gas-phase dissociative electron attachment e⁻ + AlBr3(NHMe2) → AlBr2(NHMe2) + Br⁻ | CCSD(T)//ωB97X-D3(BJ) (remark: not checked against measurements) | thermodynamic threshold (T = 0 K) 1.35 eV
Al(CH3)3F(ads) + TiF3(ads) → Al(CH3)2F(ads) + Ti(CH3)F3(ads) on Al-terminated γ-TiAl(110) | RPBE//rev-vdW-DF2 (remark: this method puts whole depositions too far uphill; may include the slab's own magnetism) | ΔE_rxn (species adsorbed separately) -0.67 eV
tantalum mononitride (TaN) (#225), randomly distributed substitutional O on N sites, N-site fraction 12%, overall site fraction 5.8/100, no phonons, direction-averaged | LDA + Kubo-Greenwood on PBEsol geometries (remark: not checked against measurements; over 15% unsure, as the sampled cells differ; may be somewhat high, as the method gives the perfect crystal a resistivity too; the perfect host distorts too; part may come from the host's own distortion; many defects may have changed form on relaxing; a cell changed shape, which a film might not allow; not fully relaxed) | ρ0 83.9 μΩ·cm | ratio of residual resistivity ρ0 to defect content 15 μΩ cm per % of sites
gas-phase oxidative addition Pt(acac)2 + SiH4 → PtH(SiH3)(acac)2, acac: acetylacetonate | r2SCAN-D4//ωB97X-D3(BJ) (remark: the same calculation in ωB97M-V missed its lab check on activation energies) | H(TS) − H(separated reactants) at 298 K on the singlet (S = 0) surface 101.8 kJ/mol
gaseous TeHI, name: hydridoiodotellurium | CCSD(T)//ωB97X-D3(BJ) (remark: not checked against measurements) | vertical IP 8.45 eV | adiabatic IP 8.50 eV | adiabatic electron affinity Eea 1.89 eV
Cl on a Ru site at the Σ9 (221)[1-10] symmetric tilt grain boundary of CsCl-structured RuAl, lowest-energy site, one solute atom per 0.80 nm² | r²SCAN | d_min(Cl-Al) at the Cl solute 2.34 Å | d_min(Cl-Ru) at the Cl solute 2.37 Å | QTAIM charge of the Cl solute -0.88 e | Voronoi cell volume of the Cl solute 15.9 Å³
Zr at the coincidence interface of Mo(110) with Al-terminated α-Al2O3(0001), one solute atom per 0.77 nm², matched at 11:4 surface cells, rotated by 7.1°, Al2O3 strained by 2.4% and -3.9% | RPBE (remark: not checked against measurements; an idealized interface, with no sites tried inside the Al2O3; the cell's two interfaces act on each other across the thin layer) | energy change on moving the solute from a substitutional site in bulk Mo to the most stable segregation site -1.98 eV
Al vacancy on the Al-terminated (111) surface of CsCl-type OsAl, without reconstruction, thermodynamically most stable termination | RPBE (remark: not checked against measurements; its lowest form is Os vacancy plus Os on Al's site; this ideal face wouldn't be stable in equilibrium; uses lower magnetic states in which it wasn't relaxed) | effective formation energy, measured from the perfectly stoichiometric bulk crystal at 300 °C -0.01 eV
indium gallium zinc oxide (InGaZnO4) (#10), pair made of a W dopant on an In site and a Mg dopant on a Zn site, Ga and Zn ordered in rows, charge +3, on the In site with 6 O at 2.15 to 2.21 Å, atom: W with 6 O at 1.87 to 2.05 Å, part of the defect | r2SCAN ΔSCF (remark: such values missed their lab check, which had only other elements; less sure, as charge may have moved towards the hole) | ΔEB(W 4f) relative to W_Ga (q = +3) -0.35 eV | W 4f XPS shift due to final-state effects (referenced to tungsten substituting for gallium in the +3 charge state) -0.17 eV
amorphous oxide with a metal composition of In:Ga:Zn = 5:1:6, O atom (bonded to 2 In and 2 Zn at 1.95 to 2.42 Å), defect-free, melt-quenched sample 3 | HSE06 on r2SCAN geometries (remark: such values missed their lab check; a learned potential made the glass) | NQCC C_Q for ¹⁷O 2.87 MHz
hydroxylated α-cristobalite SiO2(101) (single silanols, 4.9 OH/nm²), surface O atom (bonded to H and Si, and to Y of the adsorbate; donating an H bond to Cl; 0.1 Å above the adsorbate-free surface's top heavy atom) beside the adsorbed product of the step Y-O-H* + HfCl4 → Y-O-HfCl3* + HCl (earlier: YCp3 binds at O-H and loses Cp as CpH, then H2O replaces the grafted group's Cp with OH, releasing CpH (twice)), coverage = 0.61/nm2 | HSE06 ΔSCF on r2SCAN+rVV10 geometries (remark: its lab check passed, but had no case like this; one OH had gained or lost an atom beforehand, which the equation doesn't show; the product may have lower forms) | binding energy Eb of the oxygen 1s level with respect to the vacuum level of the surface without adsorbates (calibrated to one measured line) 539.15 eV | O 1s relative binding energy (substrate line set to zero) 1.20 eV
ideal flat Al-terminated RhAl(100) surface in the CsCl-type phase, free of adsorbates, p(1×1) cell | r²SCAN (remark: not checked against measurements) | fraction of electrons undergoing interband reflection 0.01
wurtzite Al0.75Sc0.25N:Hf with 6.25% cation-site substitution and 2.08% of cation sites vacant for charge compensation, (0001) thin film under -1% biaxial strain, one quasirandom Al32Sc12Hf3N48 supercell | HSE06 on r2SCAN+rVV10 geometries (remark: this method missed its lab check) | calculated bandgap energy (counting any defect levels) 3.68 eV
Ir (Fm-3m), Bi on Ir's site at the top of the slip by 1/6[11-2] on (111) | r²SCAN (remark: not checked against measurements) | E_seg at the site nearest the fault plane, negative for binding -0.549 eV | Δγ per 1% of sites (dilute random solution estimate) -31.2 mJ/m²
gas-phase dissociative ionization e⁻ + (CH2SiCl2)2 → C2H4Cl3Si2 (SMILES Cl[Si]1C[Si](Cl)(Cl)C1) + Cl⁺ + 2 e⁻, parent molecule: 1,1,3,3-tetrachloro-1,3-disilacyclobutane | CCSD(T)//ωB97X-D3(BJ) (remark: not checked against measurements) | thermodynamic threshold (T = 0 K) 17.63 eV
N_Si + H near the Al2O3/Si(001) interface, 3.5 Å beneath the top (001) surface of Si in contact with Al2O3, interface 1 | HSE06 (remark: one site in one model) | total spin magnetization in charge state +1 1 Bohr magnetons | Hirshfeld spin moment of the Si atom carrying the most spin, charge state +1 0.53 Bohr magnetons
amorphous oxide with a metal composition of In:Ga:Zn = 1:2:1, O atom (bonded to 1 In, 1 Ga and 1 Zn at 1.82 to 2.20 Å), defect-free, melt-quenched sample 2 | HSE06 on r2SCAN geometries (remark: such values missed their lab check; a learned potential made the glass) | NQCC C_Q for ¹⁷O 5.41 MHz
hydroxylated α-Al2O3(0001) surface with 15.3 bridging OH groups per nm², band of the bend of OH bonded to two Al (2 modes per cell) at the reacting site after the step O-H* + SiH2Cl2 → O-SiH2Cl* + HCl, 1.4 nm² supercell | r2SCAN+rVV10 (remark: the product may have lower forms; less sure, as it couples to atoms that were held) | contrib. of named motion to band 74 %
splitting of chemisorbed MoOCl4 into adsorbed MoCl4 and an oxygen adatom on Si-terminated Mo3Si(110) | harmonic transition-state theory on optB88-vdW//rev-vdW-DF2 (remark: the same calculation in rev-vdW-DF2 missed its lab check on barriers) | log10 of the rate constant of the forward reaction in s⁻¹ at 200 °C 8.2 | log10 of the rate constant of the forward reaction in s⁻¹ at 300 °C 9.1 | log10 of the rate constant of the forward reaction in s⁻¹ at 400 °C 9.7 | lg(k_rev/s⁻¹) at 300 °C, site-normalised, unit coverages 7.8 | log10 of the reactive sticking probability at 300 °C 0.0
amorphous indium-zinc oxide (1:1 In:Zn), O atom (bonded to 3 In and 1 Zn; 2.61 Å from the defect) at an O vacancy holding one H (charge +1; as H on metal; the missing O was bonded to 4 In; nearest metals In at 2.1 Å, In at 2.2 Å, In at 2.8 Å, Zn at 3.2 Å and In at 3.2 Å) | r²SCAN (remark: such values missed their lab check; a learned potential made the glass; includes a lasting rearrangement of the glass) | NQCC C_Q for ¹⁷O 3.28 MHz | electric field gradient asymmetry parameter 0.39
amorphous indium-zinc oxide (1:3 In:Zn), In atom (bonded to 6 O at 2.14 to 2.36 Å), defect-free, melt-quenched sample 4 | r2SCAN with semicore states (remark: such values missed their lab check, which had only other elements; a learned potential made the glass) | ¹¹⁵In nuclear quadrupole coupling constant (C_Q) -189 MHz
gas-phase dissociative electron attachment e⁻ + BCl2(OtBu) → BCl(OtBu)⁻ (as loosely held pieces) + Cl | B2GP-PLYP-D3(BJ)//ωB97X-D3(BJ) (remark: not checked against measurements) | thermodynamic threshold (T = 0 K) 3.80 eV
α-PbO2-structured TiO2 with 1 Be_Ti and 2 Ta_Ti substitutions in 8 formula units, stress-free, lowest-energy arrangement identified | LDA (remark: the same calculation in r2SCAN+rVV10 missed its lab check; the rutile cell is partly reconstructed; the α-PbO2-type cell is partly reconstructed; these methods wrongly put other TiO2 phases below rutile; the α-PbO2-type cell's phonons weren't tested) | energy relative to rutile -2.5 meV per formula unit
gaseous SnCl(NMe2)2, name: chlorobis(dimethylamido)tin | binary-encounter-Bethe (BEB) theory on Hartree-Fock orbitals with an ωB97M-V threshold (remark: not checked against measurements; its ionization threshold is unsure) | total electron-impact ionization cross section Q_ion(50 eV) 21.0 Å² | total electron-impact ionization cross section Q_ion(70 eV) 22.1 Å² | total electron-impact ionization cross section Q_ion(100 eV) 21.4 Å² | total electron-impact ionization cross section Q_ion(200 eV) 16.8 Å² | total electron-impact ionization cross section Q_ion(500 eV) 9.75 Å² | total electron-impact ionization cross section Q_ion(1000 eV) 5.88 Å²